First-principles data

According to r2SCAN, monoclinic PdNi3Ge4 (Pm, no. 6) (under biaxial strain of -2.4% in the (010) plane) has a density of states within about 0.2 eV of the Fermi energy of 0.265 states/eV per atom.
At the r2SCAN level, hexagonal PbBi5 (P-62m, no. 189) (remark: doubtful) shows a density of states within about 0.2 eV of the Fermi energy of 0.519 states/eV per atom.
According to PBE, tetragonal MgZrRuIn (P4mm, no. 99) (under uniaxial strain of +3% in the [110] direction, other dimensions fixed) has a density of states within about 0.2 eV of the Fermi energy of 0.483 states/eV per atom and an average vF of 4.314 10⁵ m/s.
At the PBE level, hexagonal Y2CrMnO6 (P-6m2, no. 187) (under biaxial strain of -2.4% in the (10-10) plane) shows a density of states within about 0.2 eV of the Fermi energy of 0.254 states/eV per atom, a spin polarization P close to the Fermi level of 99.93 %, a highest spin magnetic moment among all atomic sites of 3.599 Bohr magnetons, an E(ε) − E(0) of 11.42 meV per atom and an average in-plane normal stress (+ tensile, − compressive) of -5.775 GPa.
At the PBE level, hexagonal SiGa (P63/mmc, no. 194) shows a density of states within about 0.2 eV of the Fermi energy of 0.418 states/eV per atom and an average vF of 12.08 10⁵ m/s.
According to PBE+D3(BJ), monoclinic P4S3Se3 (Cm, no. 8) (under biaxial strain of -1.2% in the (001) plane) (remark: doubtful) has a density of states within about 0.2 eV of the Fermi energy of 0.087 states/eV per atom.
At the PBEsol level, AuCu3-type lanthanum tristannide (remark: doubtful) shows a density of states within about 0.2 eV of the Fermi energy of 0.589 states/eV per atom.
According to SCAN, orthorhombic NbOsO4 (Cmmm, no. 65) has a density of states within about 0.2 eV of the Fermi energy of 0.448 states/eV per atom.
At the PBEsol level, rhombohedral W4Mo (R-3m, no. 166) (under biaxial strain of +1% in the (0001) plane) shows a density of states within about 0.2 eV of the Fermi energy of 0.461 states/eV per atom, an E(ε) − E(0) of 5.103 meV per atom and an average in-plane normal stress (+ tensile, − compressive) of 5.187 GPa.
At the PBEsol level, monoclinic ZrWMo2N4 (P2/m, no. 10) ((010) in-plane biaxial strain of +2%, no out-of-plane cell relaxation) shows a density of states within about 0.2 eV of the Fermi energy of 0.470 states/eV per atom, an E(ε) − E(0) of 21.09 meV per atom and an average in-plane normal stress (+ tensile, − compressive) of 15.88 GPa.
According to vdW-DF2, tetragonal KAlNb2O6 (P4/mmm, no. 123) (at the lattice parameters of KScNb2O6) has a density of states within about 0.2 eV of the Fermi energy of 0.216 states/eV per atom.
At the revPBE level, β-divanadium nitride (under uniaxial strain of +0.5% in the [11-20] direction) shows a density of states within about 0.2 eV of the Fermi energy of 0.547 states/eV per atom.